Calculated properties

transition-state theory on optB88-vdW//r2SCAN+rVV10 predicts that the reaction N-H* + HfCl4 → N-HfCl3* + HCl on a-Si2N2O with mixed termination (1.7 NH2 + 3.4 OH + 3.4 NH per nm²) (surface cell area 1.18 nm², p = 10 Pa) (remark: r2SCAN+rVV10 missed its lab check on sticking probabilities; a lower path may exist; includes a surface proton's move; its edge-sharing tetrahedra may be unusually reactive; one patch of a glass that a learned potential made; the slab has a lower form; with estimated vibrations) has a base-10 logarithm of the per-site net rate in s⁻¹ at 150 °C, assuming no competing reactions of -6.6, a base-10 logarithm of the per-site net rate in s⁻¹ at 250 °C, assuming no competing reactions of -2.9, a base-10 logarithm of the per-site net rate in s⁻¹ at 350 °C, assuming no competing reactions of -0.6 and a base-10 logarithm of the per-site net rate in s⁻¹ at 450 °C, assuming no competing reactions of -0.3.
r2SCAN on r2SCAN+rVV10 geometries gives a C atom (bonded to 3 H and In; one of 3 alike) of intact adsorbed InMe3 on a-Al2O3 with OH coverage of 7.2 nm⁻² (coverage 0.90 × 10¹⁴ cm⁻²) (remark: one small patch, and a learned potential made the glass; the surface is metastable, as it has a lower form; at best metastable, as a reacted form is lower; a bond of the surface opens) an atoms-in-molecules (AIM) charge on C in the ground state of -0.40 e, a QTAIM charge of C in the presence of the core hole, including the hole's charge of -1.20 e, a core-hole-induced increase in the adsorbate's Bader electron count (overestimates CT) of 0.08 and an initial-state ΔBE(C 1s) range across like atoms (max − min) of 0.28 eV.
rev-vdW-DF2 gives the loss of one Cl atom from adsorbed AlHCl2 to the Ni(111) surface, leaving AlHCl* and Cl* (remark: this method missed its lab check; DFT didn't follow the whole path) a forward activation barrier from the adsorbed reactant of 0.02 eV and a transition-state energy relative to the gas-phase reactant of -1.72 eV.
r2SCAN+rVV10 predicts that the band of the scissor of CH2 bonded to C and N (mixed with the antisymmetric deformation of CH3 bonded to C; 3 modes per cell) at the reacting site after the step Ge-H* + Hf(NEtMe)4 → Ge-Hf(NEtMe)3* + HNEtMe on H/Ge(100)-(2×1) at 1 ML coverage (one H on each dimerized Ge) (lateral cell size 1.3 nm²) (remark: the product may have lower forms) has a minimum harmonic wavenumber among the band's modes of 1468 cm⁻¹ and a highest harmonic frequency in the band of 1491 cm⁻¹.
rev-vdW-DF2 on r2SCAN+rVV10 geometries gives one lithium atom on an unsupported hexagonal BN monolayer with a 21.8° tilt boundary of five- and seven-membered rings, with B-B bonds (remark: the same calculation in r2SCAN+rVV10 missed its lab check) an E_sheet + E_free atom − E_sheet+atom at the most stable site of 0.83 eV, an ETS − E_free atom for penetration through the sheet of 1.78 eV, a most favourable site energy, adatom on the perfect sheet taken as zero of -0.66 eV and an energy relative to an adatom on the pristine sheet at the transition state for passing through of 1.96 eV.
rev-vdW-DF2 gives CoCp(CO)2 adsorbed on bare RuAl(110) (not dissociated, surface concentration 1.00E14 cm-2) (remark: the same calculation in r2SCAN+rVV10 missed its lab check) an E_slab+ads − E_slab − E_ads,free of -3.45 eV.
PBE0-D3(BJ)/SMD//B3LYP-D4 with no outer waters and a literature proton hydration energy gives the aqueous equilibrium [Zn(C2H5O7P2)(H2O)4]⁻ ⇌ [Zn(C2H4O7P2)(H2O)3]²⁻ + H2O + H⁺ (ligand, in any protonation state: 1-hydroxyethane-1,1-diphosphonate) (remark: the same calculation in ωB97M-V/SMD missed its lab check; the method's mean absolute error on like measurements is 4.1 log units) a negative base-10 logarithm of the acid dissociation constant at 25 °C of 11.1.
CCSD(T)//ωB97X-D3(BJ) gives the gas-phase dissociation PH2(tBu) → PH2 + tBu (remark: not checked against measurements) a BDE at 0 K of 2.81 eV.
scalar-relativistic r2SCAN gives the B–Ir pair (neutral atoms, isolated) (for the lowest-energy unrestricted determinant found) a ⟨S^2⟩ at 0.2 Å separation of 0.00, a ⟨S^2⟩ at 0.25 Å separation of 0.00, a ⟨S^2⟩ at 0.3 Å separation of 0.00, a ⟨S^2⟩ at 0.35 Å separation of 0.00, a ⟨S^2⟩ at 0.4 Å separation of 0.00 and a ⟨S^2⟩ at 0.45 Å separation of 0.00.
ωB97X-D3(BJ) gives the pre-abstraction complex for TaCl5 + CH3 → TaCl4 + CH3Cl (gas phase) (calculated as a doublet) a Ta–Cl separation for the bond that undergoes scission in the reaction of 2.31 Å, a MBO of the Ta–Cl bond that breaks in the reaction of 1.16, a d(C–Cl) for the bond formed by the reaction of 3.26 Å and a Mayer bond order of the C–Cl bond formed in the reaction of 0.00.
transition-state theory on rev-vdW-DF2//r2SCAN+rVV10 gives the reaction O-H* + MoCp2H2 → O-MoH(C5H5)2* + H2 (MoCp2H2 = bis(cyclopentadienyl)dihydridomolybdenum) at a full inhibitor layer of bis(dimethylamino)dimethylsilane (bound by SiMe2(NMe2)2 + H* → SiC4H12N* + C2H7N; 2.1 per nm²), less one molecule per cell, on amorphous SiO2 with 4.1×10¹⁴ OH/cm² (surface cell area 1.45 nm², p = 10 Pa) (remark: not checked against measurements; a spectator ligand has slipped on or left its metal; includes a rearrangement of the surface; one patch of a glass that a learned potential made; the reference layer relaxed to a lower form; the slab has a lower form; with estimated vibrations) a base-10 logarithm of the per-site net rate in s⁻¹ at 150 °C, assuming no competing reactions of -24.0, a base-10 logarithm of the per-site net rate in s⁻¹ at 250 °C, assuming no competing reactions of -19.5 and a base-10 logarithm of the per-site net rate in s⁻¹ at 350 °C, assuming no competing reactions of -16.4.
DFT-r2SCAN gives the (30-31)[1-210] STGB in hcp Os (remark: this method missed its lab check) a GBE of 2.16 J m⁻² and an excess volume per unit interface area of 0.20 Å.
DFT-HSE06 predicts that Fe_Ti in anatase titanium dioxide (space group I41/amd) (lowest-energy configuration for each charge state) (remark: the supercell may bias an open shell's anisotropy; a charge isn't stable at this strain; not checked against measurements) has a thermodynamic transition level ε(-1/-2) relative to the valence band maximum at a hydrostatic volumetric strain of -1.5% of 3.751 eV.
r2SCAN with a full core hole gives an O atom (neighbours In at 2.13 Å (which has 6 O), In at 2.15 Å (6 O), In at 2.16 Å (6 O), Zn at 2.28 Å (3 O); 3.62 Å from the defect) at an O vacancy (charge 0; the missing O was bonded to 1 In and 3 Zn; nearest metals Zn at 1.7 Å, Zn at 1.9 Å, In at 2.2 Å, Zn at 2.4 Å and Zn at 3.1 Å) in amorphous indium-zinc oxide (1:3 In:Zn) (remark: such values missed their lab check; a learned potential made the glass; it may ionize in a larger cell) a ΔE_onset (O K-edge XAS, relative to the same atom without the defect) of -0.37 eV and an O K-edge NEXAFS centroid shift referenced to the same atom without the defect of -0.15 eV.
r2SCAN + Landauer transport gives the Σ67 (337)[1-10] symmetric tilt grain boundary in fcc Al (remark: this method missed its lab check; a lower structure may exist) an AR of 0.329 fΩ m², a mean probability of electron backscattering at the interface of 32.0 % and a Landauer conductance per unit cross-sectional area of 0.9702 ×10¹⁵ S/m².
LAK on r2SCAN geometries predicts that a hydroxyl's H at an O vacancy holding two H (charge +2) in amorphous form of Ga2O3 (remark: such values missed their lab check, which had only other elements; a learned potential made the glass) has a mean magnitude of the ²H quadrupolar coupling constant C_Q over 4 sites of 0.205 MHz, an unsigned quadrupolar coupling C_Q of the ²H nucleus, lowest value among 4 sites of 0.153 MHz, a highest absolute value of C_Q(²H) across 4 sites of 0.247 MHz and a standard deviation (1σ) of the magnitude of the ²H quadrupolar coupling constant C_Q over 4 sites of 0.041 MHz.
rev-vdW-DF2 gives the reaction Ti(N(CH3)2)Cp(NH)* → Ti(N(CH3)2)CpN* + H* on N/Ti-terminated TiN(100) (remark: this method missed its lab check) a forward activation barrier from the adsorbed reactant of 1.54 eV.
PBE0-D3(BJ)/SMD//B3LYP-D4 gives breaking of the Sn–O bond in the SnO2 model compound Sn(OH)3-OSn(OH)3 by ethanoic acid under aqueous conditions (explicit solvation by 3 further H2O, 1 mol dm⁻³ etchant, mechanism in which the metal first coordinates the new ligand) (remark: this method missed its lab check; includes the metal's uptake of water; the metal may hold too few waters; forms with a further bridge, which can be much lower, were left out) a ΔG of the reactant complex vs. separated reactants (25 °C) of -38.1 kJ mol⁻¹, a Gibbs free energy of the first transition state (Sn-O bond formation) relative to the separated reactants at 25 °C of -24.7 kJ mol⁻¹, a Gibbs energy with respect to the infinitely separated reactants of the intermediate with the bond intact and a new group other than water coordinated to the metal at 25 °C of -77.2 kJ mol⁻¹, a Gibbs energy of the second transition state relative to the separated reactants (Sn-O forms and Sn-O breaks, 25 °C) of -25.4 kJ/mol and a product-complex free energy at 25 °C, referenced to the free reactants of -56.1 kJ mol⁻¹.
PBE0-D3(BJ)//ωB97X-D3(BJ) gives the gas-phase dissociative electron attachment e⁻ + InMe2(CF3) → InMe2⁻ + CF3 (remark: not checked against measurements) a 0 K thermochemical limit for the reaction of 1.47 eV.
B2GP-PLYP-D3(BJ)//ωB97X-D3(BJ) gives the gas-phase dissociative electron attachment e⁻ + HfCl2(OMe)2 → HfCl2(OMe)⁻ + OCH3 (remark: not checked against measurements) a 0 K thermochemical limit for the reaction of 4.40 eV.
scalar-relativistic r2SCAN predicts that the Ne–Tc pair (neutral atoms, isolated) (best candidate found for the electronic ground state) has a splitting between the two lowest-energy electron configurations found (R = 2.6 Å) of 0.16 eV and a splitting between the two lowest-energy electron configurations found (R = 2.8 Å) of 0.16 eV.
r2SCAN + Boltzmann transport with a constant mean free path predicts that Zr5Sn3C (space group P63/mcm) (geometry optimized at the r²SCAN level) (remark: not checked against measurements) has a Δρ⊥/ρ0 (orbital, averaged over three axes, Bλ = 100 T·nm) of 2.6 %, a Δρ⊥/ρ0 (orbital, averaged over three axes, Bλ = 1000 T·nm) of 57 %, a relative resistivity change from orbital motion in a longitudinal magnetic field, averaged over three axes at Bℓ = 100 T nm of 1.3 % and a relative resistivity change from orbital motion in a longitudinal magnetic field, averaged over three axes at Bℓ = 1000 T nm of 18 %.
PBE0-D3(BJ) on r2SCAN+rVV10 geometries predicts that the reaction Si-H + HF → Si-F + H2 of one molecule with one Si-H bond in SiN:H (amorphous, H content 20 at.%, model Si44N62H26) (one typical site, r(Si–H) = 1.49 Å, CN of attacked Si = 1 H + 3 N, CN of leaving H = 1 Si) (remark: barely checked against measurements; the glass is a bond-switching model; probably about 0.2 eV too low, to judge by coupled cluster on molecules) has an energy of the transition state with respect to the separated reactants (free molecule and glass) of 1.55 eV and an activation energy Ea from the lowest-energy pre-reaction state at the bond of 2.00 eV.
HSE06 on r2SCAN+rVV10 geometries predicts that wurtzite Al0.67Sc0.33N containing 16.7 at.% gallium relative to total cations ((0001) epitaxial film, biaxial strain of +2%, alloy modelled by one Al24Sc16Ga8N48 SQS, spatially uniform P reversal passing through hexagonal BN-like layers) (remark: not checked against measurements) has a ferroelectric switching barrier of 155.4 meV per formula unit.